{"formula": "barium titanium sulfide (BaTiS4)", "sg": "C2/c, No. 15", "xc": "optB86b-vdW", "calculated bandgap [eV]": 1.3}
{"formula": "BaNiSnGe2", "sg": "I4mm", "case": "(100) surface, 4.6 Å film", "xc": "hybrid DFT (HSE06)", "calculated bandgap [eV]": 0.0}
{"formula": "intermetallic Hf3Ti2In", "case": "(010) surface slab, about 13 Å thick ({110} on the underlying tetragonal axes), with Al for the outermost Ti", "xc": "hybrid DFT (HSE06)", "calculated bandgap [eV]": 0.0}
{"formula": "intermetallic SrMg2Pt", "sg": "Cmcm, No. 63", "xc": "vdW-DF-C09", "calculated bandgap [eV]": 0.0}